Computed values

crystal; symmetry; case; functional; result
ordered Hf0.4Zr0.2Ti0.4N; I4/mmm, No. 139; (001) plane strained biaxially by +0.75%; DFT-PBE; N(E) within ~0.2 eV of EF 0.407 states/eV per atom
Co3GaN; Pm-3m; -; DFT-PBEsol; "N(E) within ~0.2 eV of EF 0.676 states/eV per atom; electron spin polarization in an energy window around EF -21.24 %; Hill shear modulus 107.5 GPa; Young's modulus (Voigt–Reuss–Hill average) 280.9 GPa; stiffness matrix element C11 432.3 GPa; stiffness matrix element C12 146.4 GPa"